Calculated properties

HISS predicts that a slab cut parallel to the (100) plane of Ir₂SrSi₂ (~8 Å thick, indexed on the ordered crystal's axes, outermost Ir replaced by Ru) has a work function of 3.59 eV.
PET-MAD-S 1.6 (machine-learned potential) predicts that CuSrAs (P6₃/mmc) has a cell volume per atom of 22.3 A^3/atom.
r2SCAN+SOC predicts that Cu₈Sb (I4/mmm) has a density of electronic states g(E) within roughly 0.4 eV on either side of the Fermi level of 0.300 states/eV per atom.
DFT (PBEsol) gives Ga₃Al₂InPAs₅ (Cm) a conduction-band effective mass of 0.05 m_0.
SOGGA gives Ti8Al7Ge (Immm) (close pair) (remark: doubtful: it includes the strain energy of another functional's geometry) a pair interaction energy (negative = attractive) of 0.052 eV.
r2SCAN+D3(BJ)-ATM gives V₂Sr₃AsO₇ (Cm) (distant dopant pair) a calculated maximum bandgap in the neighbourhood of the Fermi energy of 0.812 eV and a calculated electronic gap between occupied and empty levels of 0.206 eV.
DFT (PBEsol) gives W₄Ta₂CN₅ (P3m1) an elastic constant C33 of 815.6 GPa, an elastic constant C44 of 175.4 GPa and a ν (Hill average) of 0.263.
r2SCAN meta-GGA gives the (001) surface plane of LiO₂ (Pbca) (t_film = 11.0 Å) an electron affinity χ of 4.62 eV.
DFT (PBEsol) predicts that FeLaSrBaO₆ (F4̄3m) (remark: not the ground state) has a net magnetic moment μ of 0.30 μ_B/atom.
r2SCAN meta-GGA predicts that the (010) surface plane of W₃NbTa₂ (Cmmm) (t_film = 20.4 Å) has a density of electronic states g(E) within roughly 0.2 eV on either side of the Fermi level of 0.773 states/eV per atom.
HSE06@PBE predicts that the (112̄0) surface plane of Zn₂STe (R3m) (t_film = 6.1 Å) has a calculated band gap of 2.69 eV. When bulk ZnS0.5Te0.5 (alloy) is measured, the band gap is 2.36 eV.
r2SCAN+SOC predicts that the (101) surface plane of Cu₂Pt (I4₁/amd) (t_film = 10.9 Å) has a work function of 4.97 eV.
BEEF-vdW gives the (110) surface plane of GaPtZrLi (F4̄3m) (t_film = 6.7 Å) a work function of 3.45 eV.
MACE-MPA-0 (machine-learned potential) predicts that CrSnO4 (I-4m2) has a cell volume per atom of 12.7 A^3/atom.
SevenNet-l3i5 (machine-learned potential) predicts that Ni₈Pt (I4/mmm) has a formation energy from the elements of -0.03 eV per atom.
DFT (PBEsol) predicts that Sr2PbGe2 (Cmmm) has a formation energy from the elements of -0.58 eV per atom.
r2SCAN+D3(BJ) gives Sr substituting for Lu in fergusonite LuNbO4 (C2/c) (1 in 4) a substitution energy of 4.66 eV.
DFT (PBEsol) gives the (001) surface plane of FeScGe (I4/mmm) (t_film = 12.5 Å) (remark: doubtful) a net magnetic moment μ of 0.06 μ_B/atom.
DFT (PBEsol) gives a neutral O interstitial in bcc Cr (supercell size: 32 atoms, reference: pure elements) a formation enthalpy of -0.13 eV.
optB88-vdW gives a neutral Ag-on-Al antisite in Zr2AgAl2 (P4/mbm) (40-atom cell) a density of electronic states g(E) within roughly 0.4 eV on either side of the Fermi level of 0.556 states/eV per atom.
TASK gives a neutral Ti-on-Cu antisite defect (4-fold site) in Cu₃Ti₃S₈ (R3̄m) (28-atom supercell) a density of electronic states g(E) within roughly 0.4 eV on either side of the Fermi level of 0.430 states/eV per atom.
r2SCAN+D3(BJ)-ATM predicts that As substituting for Te (6-fold site) in AgTeO3 (P21/m) (1 in 8) (remark: doubtful: it includes the strain energy of another functional's geometry) has a substitution energy of 0.04 eV.
r2SCAN+rVV10 gives Ga at the Cd position (site 2 of 3) in Cd₃PI₃ (Pm) (site fraction 1/12) a cell spin magnetic moment of 1 μB and a highest spin magnetic moment among all atomic sites of 0.244 μB.
DFT (PBEsol) gives a (110) film of ScAuAg (about 7 Å thick) a density of electronic states g(E) within roughly 0.2 eV on either side of the Fermi level of 0.719 states/eV per atom.
DFT (PBEsol) gives PtAu3B4 (C222) a formation energy from the elements of 0.35 eV per atom.
DFT-LDA predicts that the (112̄0) surface plane of InZnMg (P6̄m2) (t_film = 13.9 Å) (remark: doubtful: it includes the strain energy of another functional's geometry) has a surface formation energy of 0.78 J m-2.
HSE12 gives the (100) surface of TiSiO4 (P-421m) (4.4 Å film) an electron affinity χ of 3.99 eV.
r2SCAN meta-GGA gives the (112̄0) surface plane of Sr₂TeBr₂ (P3̄m1) (t_film = 9.5 Å) an electron affinity χ of 1.86 eV.
HSE12 predicts that the (100) surface plane of Ni₂CoMo₃Si₃ (Imm2) (t_film = 3.7 Å) (remark: doubtful: it includes the strain energy of another functional's geometry) has a surface formation energy of 1.79 J m-2.
r2SCAN meta-GGA predicts that In at the Si position in Ni₂MgSi₂ (I4/mmm) (site fraction 1/10) has a substitution energy of 1.51 eV.
HSE06 hybrid DFT predicts that the (110) surface plane of Al₅Co₄Mn (P4/mmm) (t_film = 4.0 Å) has a density of electronic states g(E) within roughly 0.2 eV on either side of the Fermi level of 0.204 states/eV per atom, a degree of spin polarisation around EF of 1.87 % and a highest spin magnetic moment among all atomic sites of 3.984 μB.
HSE06 hybrid DFT gives the (001) surface plane of Sn₄Ag₃ (C2/m) (t_film = 5.5 Å) a calculated band gap of 0.00 eV.